Computed values

Within DFT-PBEsol, substitutional Pt on the Ni site (PtNi) (site 2 of 3) in CaHf2Ni9 in C2/m, no. 12 (1-in-27 replacement) is found to have an electronic density of states near the Fermi level (within about 0.4 eV) of 1.054 states/eV per atom, a DOS spin polarization near EF of -5.07 % and a largest atomic spin magnetic moment of 0.085 μB.
A neutral vacant Rh site (VRh) (next to 6 Mg and 2 Sn) in Mg5Rh6Sn in C2/m, no. 12 (supercell of 36 atoms) was studied in GAM, where its electronic density of states near the Fermi level (within about 0.4 eV) equals 0.504 states/eV per atom.
Within OFR2, B2 PdCu in Pm-3m, no. 221 is found to have an electronic density of states near the Fermi level (within about 0.4 eV) of 1.145 states/eV per atom.
Mg3Y3RhPd2 in P31m was studied in DFT-HSE06, where its electronic density of states near the Fermi level (within about 0.4 eV) equals 0.581 states/eV per atom.
A neutral C interstitial (C_i) in Hf3Nb3TiC7 in Cm, no. 8 (supercell of 42 atoms) was studied in DFT-PBEsol, where its electronic density of states near the Fermi level (within about 0.4 eV) equals 0.262 states/eV per atom.
Within DFT (LDA), substitutional Na on the Mo site (NaMo) in A15 Mo3Si (1-in-24 replacement) is found to have an electronic density of states near the Fermi level (within about 0.4 eV) of 0.498 states/eV per atom.
NiAgAl3 in P3m1, no. 156 was studied in DFT-r2SCAN, where its electronic density of states near the Fermi level (within about 0.4 eV) equals 0.207 states/eV per atom.
Substitutional Re on the Mn site (ReMn) in W2MnB2 in P4/mbm, no. 127 (1-in-6 replacement) was studied in HSE12 (remark: not the ground state), where its electronic density of states near the Fermi level (within about 0.4 eV) equals 0.255 states/eV per atom, its DOS spin polarization near EF equals 17.13 %, its total spin moment ms of the cell equals 15.28 μB and its largest atomic spin magnetic moment equals 3.596 μB.